{"compound": "N interstitial at the coincidence-lattice interface between C54 TiSi2(001) and Ti-terminated TiN(111)", "system": "most stable site, one solute atom per 1.38 nm², matched at 7:19 surface cells, rotated by 4.2°, TiN strained by -3.1% and -3.6%, with a the shortest axis and c the longest", "method": "r²SCAN", "remark": "an idealized interface, with no sites tried inside the TiN; may not be fully relaxed; the host has moments that may be an artifact; the interface was relaxed in a higher electronic state", "shortest N–Si interatomic distance involving the solute [Å]": 1.85, "shortest N–Ti interatomic distance involving the solute [Å]": 1.93, "net atomic charge of the N solute (Bader) [e]": -1.96, "Voronoi volume of the N solute [Å^3]": 9.4}
{"compound": "interstitial N at the (114)[1-10] symmetric tilt grain boundary in C11b MoSi2", "system": "most stable site, one solute atom per 0.81 nm²", "method": "r²SCAN", "shortest N–Si interatomic distance involving the solute [Å]": 1.74, "net atomic charge of the N solute (Bader) [e]": -2.61, "Voronoi volume of the N solute [Å^3]": 9.4}
{"compound": "N segregated to the coincidence interface between Ru(0001) and Si-terminated 3C-SiC(111)", "system": "solute at its lowest-energy site, one per 0.76 nm², with SiC strained 1.4% and 1.4% to fit a 4:3 surface-cell match at 30° rotation", "method": "r²SCAN", "remark": "an idealized interface, with no sites tried inside the SiC", "shortest N–Si interatomic distance involving the solute [Å]": 1.75, "shortest N–Ru interatomic distance involving the solute [Å]": 1.89, "net atomic charge of the N solute (Bader) [e]": -1.43, "Voronoi volume of the N solute [Å^3]": 9.9}
{"compound": "interstitial N in the coincidence interface between Ta-terminated WC-type TaN(0001) and Si-terminated CoSi2(111)", "system": "solute at its lowest-energy site, one per 0.86 nm², with TaN strained -2.2% and -2.2% to fit a 7:12 surface-cell match at 10.9° rotation", "method": "r²SCAN", "remark": "an idealized interface, with no sites tried inside the TaN", "shortest N–Si interatomic distance involving the solute [Å]": 1.79, "shortest N–Co interatomic distance involving the solute [Å]": 2.02, "shortest N–Ta interatomic distance involving the solute [Å]": 2.02, "net atomic charge of the N solute (Bader) [e]": -1.84, "Voronoi volume of the N solute [Å^3]": 9.9}
{"compound": "interstitial N at the coincidence interface of tetragonal MoSi2(110) with two sheets of graphene", "system": "most stable site, one solute atom per 0.71 nm², matched at 4:13 surface cells, rotated by 13.9°, graphene strained by 2.1% and 1.8%", "method": "r²SCAN+rVV10", "remark": "an idealized interface, with no sites tried inside the graphene", "shortest N–Si interatomic distance involving the solute [Å]": 1.73, "shortest N–Mo interatomic distance involving the solute [Å]": 2.38, "net atomic charge of the N solute (Bader) [e]": -2.10, "Hirshfeld-projected local moment on the N impurity atom [μ_B]": 0.00, "Voronoi volume of the N solute [Å^3]": 12.5}
{"compound": "interstitial N at the (112)[1-10] symmetric tilt grain boundary in C11b WSi2", "system": "most stable site, one solute atom per 0.82 nm²", "method": "r²SCAN", "shortest N–Si interatomic distance involving the solute [Å]": 1.76, "shortest N–W interatomic distance involving the solute [Å]": 2.06, "net atomic charge of the N solute (Bader) [e]": -2.16, "Voronoi volume of the N solute [Å^3]": 9.9}